First-principles data

Crystal & Space group & Case & Method & Remark & Surface energy [J/m2] \\
\hline
TiGeSi & No. 15 & (001) surface, 6.5 Å thin film & DFT-PBE & doubtful: it includes the strain energy of another functional's geometry & 1.63 \\
ZnInAlO4 & No. 160 & (11-20) surface, 8.2 Å thin film & DFT (r2SCAN) & - & 1.30 \\